Computed values

monoclinic Cu3 Pt2 (Pm, #6), neutral vacancy on the Cu sublattice (V_Cu) (site 5 of 6), 30 atoms/cell | r2SCAN | DOS near EF (about ±0.4 eV) 0.556 states/eV per atom
orthorhombic Ge5 Y2(100) (Pmmn, #59), d_slab = 3.9 Å | r²SCAN+rVV10 | work function Φ 4.25 eV
cubic In1 Pd1 (Pm3̄m, #221), Bi on the Pd site (Bi_Pd), 1/16 substitution | HSE03 | DOS near EF (about ±0.4 eV) 0.286 states/eV per atom
monoclinic Hf2 Se8 Ta1 Ti1 (P2/m, #10), vanadium on the Hf site (site 1 of 2), 1/4 substitution | r²SCAN+D3(BJ) | DOS near EF (about ±0.4 eV) 0.412 states/eV per atom | DOS spin polarization near EF 29.82 % | total magnetization of the cell 1.825 Bohr magnetons | largest on-site spin moment 1.639 Bohr magnetons
monoclinic I6 Mn2 Pb1 (C2/m, #12), nanosheet, 2-layer | r²SCAN+rVV10 | EA 3.74 eV
In3Al2NP4 (Cm) | PBEsol | calculated HOMO-LUMO energy gap ΔEHL 0.095 eV
BaSr2Zn (P4mm) | SCAN+rVV10 (remark: doubtful: it includes the strain energy of another functional's geometry) | E_f -0.10 eV per atom
tetragonal Bi1 Ga1 Pt5 (P4/mmm, #123) | HSE06 | DOS near EF (about ±0.4 eV) 0.221 states/eV per atom
BeHgS2 (Pmn21) | PBEsol | mh* (harmonic average over directions) 0.914 mₑ | shear modulus (VRH average) 32.17 GPa | modulus of elasticity (Hill average) 84.00 GPa | Poisson's ratio (Hill) 0.305 | longitudinal acoustic velocity (polycrystalline average) 4.360 km/s
monoclinic Mo3 S4 Ta1 Te4 (Pm, #6), neutral antisite Mo on the Te sublattice (Mo_Te) (site 2 of 4), 24 atoms per supercell, pure elements as reference | OFR2 (remark: doubtful: it includes the strain energy of another functional's geometry) | formation energy 3.57 eV
hexagonal Ag3 Cu1 In3(101̄1) (P6₃/mmc, #194), d_slab = 7.6 Å | HSEsol | calculated band gap Eg 0.00 eV
rhombohedral La2 Y3(101̄1) (R3̄m, #166), d_slab = 9.3 Å | r²SCAN+SOC | work function Φ 3.00 eV